DFT results

otherwise clean Si(001)-2×1, reaction Cl* + H* → HCl(g) (recombinative desorption) at the two atoms of one dimer (Si-Cl and C-H), 2.36 nm² cell by HSE06-D3(BJ)//r²SCAN+rVV10 (remark: r2SCAN+rVV10 missed its lab check on barriers) → activation barrier 3.01 eV, reverse barrier (from the adsorbed products) 0.08 eV, overall barrier (largest rise from any state to a later one, desorption included) 3.19 eV
a-InGaO (In:Ga = 3:1), O atom (neighbours Ga at 1.88 Å (which has 4 O), In at 2.06 Å (6 O), In at 2.10 Å (5 O)), quenched structure 4, no defects, broadening of 1 eV, energy axis shifted so the ZnO peak matches experiment by r²SCAN with half a core hole (remark: not checked against measurements; a learned potential made the glass) → peak cross-section of the O K-edge absorption (1st of 3 peaks) 1.07 Mb, peak cross-section of the O K-edge absorption (2nd of 3 peaks) 1.01 Mb, peak cross-section of the O K-edge absorption (3rd of 3 peaks) 0.47 Mb